DFT results

Within rMS-RPBEl, ZnSiN₂ (space group R-3m) (+0.5% uniaxial deformation along [11-20]) is found to have a computed band gap of 2.41 eV. NaAuPbTe₂ (sodium gold lead telluride) (space group P2/c) was studied in optB86b-vdW, where its electron effective mass equals 0.29 electron masses.